crystal & space group & functional & result \\
\hline
H2Hg2SiO5 & Imm2 & r2SCAN & directional harmonic mean hole mass ⟨1/mh*⟩⁻¹ 1.899 mₑ \\
ZrSi2N4 & R3m & HSE06@PBE & calculated band gap Eg 3.5 eV \\